* IrMgO<sub>6</sub>Sr<sub>3</sub> (space group R-3c): r²SCAN average on-site force constant of Sr 119 N/m, average on-site force constant of Mg 128 N/m, average on-site force constant of Ir 649 N/m, average on-site force constant of O 163 N/m
* AlCTi<sub>2</sub> (space group R-3m): r²SCAN vibrational contribution to the free energy at 50 K 64 meV/atom, vibrational contribution to the free energy at 100 K 63 meV/atom, vibrational contribution to the free energy at 200 K 56 meV/atom, vibrational contribution to the free energy at 298 K 40 meV/atom, vibrational contribution to the free energy at 600 K -44 meV/atom, vibrational contribution to the free energy at 1000 K -211 meV/atom
* MoPt<sub>2</sub> (space group Immm): PBEsol+SOC plasma frequency 5.6 eV, v<sub>F</sub>,rms 0.54 ×10⁶ m/s, N(E<sub>F</sub>) for both spins 0.62 per eV per atom, dimensionless electron–phonon coupling (EPC) strength λ 0.44, electron-phonon coupling parameter for transport 0.55, λ<sub>tr</sub>-weighted median phonon energy 17 meV
* EuKS<sub>4</sub>Si (space group P2<sub>1</sub>): r²SCAN vibrational contribution to the free energy at 50 K 38 meV/atom, vibrational contribution to the free energy at 100 K 34 meV/atom, vibrational contribution to the free energy at 200 K 15 meV/atom, vibrational contribution to the free energy at 298 K -13 meV/atom, vibrational contribution to the free energy at 600 K -143 meV/atom, vibrational contribution to the free energy at 1000 K -373 meV/atom
* TiCoP (space group Pnma): r²SCAN frequency-pressure slope of the highest phonon mode 3.5 cm-1/GPa, Grüneisen constant of the highest-frequency vibration 1.81, minimum mode Grüneisen parameter γ<sub>min</sub> (ω ≥ 50 cm-1) 1.43, K<sub>0</sub> 225 GPa
* D-type holmium(III) sulfide: r²SCAN (remark: without LO-TO splitting) top zone-centre optical mode 361 cm-1
* zinc sulfide (space group P3m1), at 600 K: r²SCAN cubic anharmonic force as a percentage of the harmonic force at classical thermal displacements 28, percentage contribution of four-phonon processes to the scattering of heat-carrying phonons 31, percentage of κ<sub>lat</sub> carried by phonon coherences 5
* 3R-CaGe2 (space group R-3m): r²SCAN average on-site force constant of Ca 73 N/m, average on-site force constant of Ge 128 N/m